[PBEsol ΔSCF on HSE06 geometries] SiO2 on (001)-oriented Si, Si atom (bonded to 3 O at 1.64 to 1.65 Å and 1 Si at 2.36 Å; 1.3 Å from the defect's centre; 1.0 Å into the amorphous SiO2 from the interface) at a regular Si-Si bond with added F (charge -1; 0.3 Å into the amorphous SiO2 from the interface) in a stack (remark: atoms' shifts narrowly missed their lab check; one small model of the interface; the passivant doesn't stay bonded at the defect; the frozen core made Si's shifts 12% too large in test molecules; includes this model's interface dipole): BE(Si 2p) − mean BE(Si 2p inside defect-free Si) = 2.17 eV, initial-state contribution to the Si 2p core-level shift relative to the mean line position inside the defect-free Si = 0.89 eV, Si 2p XPS shift, screening part (ref. average peak position inside defect-free silicon) = 1.28 eV
[PBEsol ΔSCF on HSE06 geometries] HfO2 on (001) Si with a nitrided SiO2 IL, Si atom (bonded to 1 F at 1.59 Å, 1 O at 1.64 Å and 2 Si at 2.34 Å; bonded to the added F; 0.5 Å into the Si from the Si/SiO2 interface at the channel's upper face) at a Si dangling bond (backed by two Si and one O) with added F (charge 0; 0.2 Å into the amorphous SiO2 from the Si/SiO2 interface at the channel's upper face) in a stack (remark: atoms' shifts narrowly missed their lab check; one small model of the interface; the frozen core made Si's shifts 12% too large in test molecules): BE(Si 2p) − mean BE(Si 2p inside defect-free Si) = 1.75 eV, initial-state contribution to the Si 2p core-level shift relative to the mean line position inside the defect-free Si = 1.00 eV, Si 2p XPS shift, screening part (ref. average peak position inside defect-free silicon) = 0.75 eV